| Compound | Symmetry | System | Theory | Volume [Å³ per atom] |
|---|---|---|---|---|
| Hf2Ge | I4/mcm, no. 140 | -3% biaxial strain in the (001) plane | HSE06 | 18.6 |